First-principles data

1T-niobium(IV) telluride (0001) (#164) was studied in r2SCAN+rVV10, where its electron work function equals 4.77 eV.

orthorhombic SmMg2Ga4 (112) (#71) was studied in r2SCAN, where its electron work function equals 4.00 eV.

Within r2SCAN, hexagonal GdCo3B2 (11-21) (#191) is found to have an electron work function of 3.76 eV.

Within r2SCAN, tetragonal Ca5GeSi2 (112) (#140) is found to have an electron work function of 2.28 eV.